First-principles data

## Al₂PdIr₂CrTi₂ (space group P4̄m2)
r²SCAN results
calculated band gap with spin-orbit coupling: 0.00 eV

## BiLa₆Sb₂As₃ (space group C2/m)
HSE results
calculated band gap with spin-orbit coupling: 0.00 eV

## Pt₂SbSe₃ (space group P3̄m1)
HSE results
calculated band gap with spin-orbit coupling: 0.00 eV

## CuThAsO (space group P4/nmm)
HSE results
calculated band gap with spin-orbit coupling: 0.00 eV